| Formula | Space group | System | Method | Remark | Result | lab value |
|---|---|---|---|---|---|---|
| AgAuPt2 | P2/m | - | PET-MAD-S 1.6 (machine-learned potential) | - | Hill shear modulus 46.06 GPa; Hill-averaged Young's modulus 126.9 GPa; Poisson's ratio (Voigt–Reuss–Hill average) 0.377; longitudinal acoustic velocity (polycrystalline average) 3.620 km/s; polycrystalline transverse sound velocity 1.608 km/s; Debye temperature from elastic constants 213.5 K | - |
| AsGa3InN3 | Amm2 | - | MACE-MPA-0 (machine-learned potential) | - | Hill shear modulus 37.02 GPa; Hill-averaged Young's modulus 97.75 GPa; Poisson's ratio (Voigt–Reuss–Hill average) 0.320; theoretical Vickers hardness (Hv, empirical model) 5.590 GPa; longitudinal acoustic velocity (polycrystalline average) 4.834 km/s; polycrystalline transverse sound velocity 2.486 km/s | - |
| hexagonal diamond silicon | - | - | GFN1-xTB (tight binding) | - | Hill shear modulus 44.65 GPa; Hill-averaged Young's modulus 113.5 GPa; C11 150.3 GPa; C12 53.75 GPa; C13 41.74 GPa; C33 170.9 GPa | Si (Fd-3m): shear modulus = 66.5 GPa, Young's modulus = 163 GPa |
| CoCuTi2 | P4/mmm | - | PET-OMat-S (machine-learned potential) | - | Hill shear modulus 27.36 GPa; Hill-averaged Young's modulus 77.11 GPa; C11 159.5 GPa; C12 133.6 GPa; C13 130.4 GPa; C33 165.5 GPa | - |
| In4TeSeS2 | P3m1 | - | PET-MAD-S 1.6+D3(BJ) (machine-learned potential) | - | Hill shear modulus 15.08 GPa; Hill-averaged Young's modulus 38.54 GPa; C11 67.59 GPa; C12 23.77 GPa; C13 13.26 GPa; C33 38.57 GPa | - |
| bismuth nickelate (BiNiO3) | R3c | - | SevenNet-l3i5 (machine-learned potential) | doubtful: it relaxed to a cell whose proportions differ from the given one's by over 8% | Hill shear modulus 48.39 GPa; Hill-averaged Young's modulus 126.6 GPa; C11 199.2 GPa; C12 102.9 GPa; C13 78.44 GPa; C33 119.0 GPa | - |
| cubic zirconium dioxide | Fm-3m | - | PET-OMat-S (machine-learned potential) | - | Hill shear modulus 104.5 GPa; Hill-averaged Young's modulus 273.1 GPa; C11 519.0 GPa; C12 93.87 GPa; C44 62.12 GPa | Young's modulus = 200 GPa (cubic, ceramic, 293 K), C11 = 410 GPa (cubic, single crystal), C12 = 110 GPa (cubic, single crystal), C44 = 60 GPa (cubic, single crystal, Y2O3-stabilised, 4-20 wt% Y2O3); ZrO2 (baddeleyite, P21/c): shear modulus = 97 GPa |
| BaCaF2Br2 | R3m | - | SevenNet-l3i5 (machine-learned potential) | - | Hill shear modulus 8.08 GPa; Hill-averaged Young's modulus 22.28 GPa; C11 47.22 GPa; C12 35.89 GPa; C13 14.94 GPa; C33 50.73 GPa | - |
| CGe4 | I-4m2 | - | PET-OMat-S (machine-learned potential) | - | Hill shear modulus 54.37 GPa; Hill-averaged Young's modulus 134.2 GPa; C11 157.7 GPa; C12 40.99 GPa; C13 56.21 GPa; C33 133.5 GPa | - |
| Bi2Sb2Se3STe2 | Cm | - | PET-OMAD-S+D3(BJ) (machine-learned potential) | - | Hill shear modulus 23.87 GPa; Hill-averaged Young's modulus 61.11 GPa; largest normal-mode wavenumber at the simulation cell's Brillouin-zone center 224.9 cm⁻¹; total energy with respect to the Pm-ordered phase -1.759 meV per atom; Poisson's ratio (Voigt–Reuss–Hill average) 0.280 | - |
| Co9Ni2Pt | P4/mmm | - | PET-OMat-S (machine-learned potential) | - | Hill shear modulus 97.63 GPa; Hill-averaged Young's modulus 242.0 GPa; C11 234.4 GPa; C12 116.0 GPa; C13 117.3 GPa; C33 223.3 GPa | - |
| O8Sr2TeW | I-4 | - | SevenNet-0 (machine-learned potential) | - | Hill shear modulus 25.13 GPa; Hill-averaged Young's modulus 66.40 GPa; C11 102.7 GPa; C12 54.66 GPa; C13 39.79 GPa; C33 88.29 GPa | - |
| CsCl-type RbI | Pm-3m | at 1 GPa | DFT (PBE) | - | Hill shear modulus 8.11 GPa; Hill-averaged Young's modulus 20.80 GPa; ΔH relative to P63/mmc -12.44 meV per atom | RbI (NaCl structure, Fm-3m) at ambient pressure: Young's modulus = 13.04 GPa (polycrystal, 298 K, Voigt-Reuss-Hill average of single-crystal constants, from single-crystal elastic constants); RbI (rock salt, Fm-3m) at ambient pressure: shear modulus = 5.02 GPa (300 K, Hill average of measured single-crystal constants, ultrasonic pulse) |
| Li3Zn | Fm-3m | - | MACE-MPA-0 (machine-learned potential) | - | Hill shear modulus 7.87 GPa; Hill-averaged Young's modulus 20.72 GPa; C11 20.18 GPa; C12 18.15 GPa; C44 21.59 GPa; Poisson's ratio (Voigt–Reuss–Hill average) 0.317 | - |
| HfN5Nb2VZr | Imm2 | - | SevenNet-l3i5 (machine-learned potential) | - | Hill shear modulus 73.69 GPa; Hill-averaged Young's modulus 202.1 GPa; Poisson's ratio (Voigt–Reuss–Hill average) 0.371; longitudinal acoustic velocity (polycrystalline average) 6.424 km/s; polycrystalline transverse sound velocity 2.909 km/s; Debye temperature from elastic constants 439.1 K | - |
| SiSn | P-3m1 | - | GFN1-xTB (tight binding) | - | Hill shear modulus 15.77 GPa; Hill-averaged Young's modulus 43.24 GPa; C11 73.52 GPa; C12 40.71 GPa; C13 41.90 GPa; C33 118.7 GPa | - |